Simulation summary

At the r²SCAN level, an O atom (bonded to 1 In, 1 Ga and 1 Zn at 1.83 to 2.13 Å) in amorphous InGaZnO4 of low density (5.53 g/cm³) (defect-free, quenched sample 2) (remark: such values missed their lab check; a learned potential made the glass) shows a ¹⁷O quadrupole coupling constant (C_Q) of 4.85 MHz and an asymmetry ηQ of the quadrupole coupling tensor of 0.42.